Computed values

Formula, System, Functional, Remark, Common logarithm of the equilibrium binding constant at 25 °C
[Cd(H2O)7]²⁺ + C2H8N2 = [Cd(C2H8N2)(H2O)4]²⁺ + 3 H2O (aqueous), "ligand, in any protonation state: ethylenediamine", r2SCAN-D4/SMD//B3LYP-D4 with no outer waters, the same calculation in ωB97M-V/SMD missed its lab check; the method's mean absolute error on like measurements is 8.8 log units, 11.2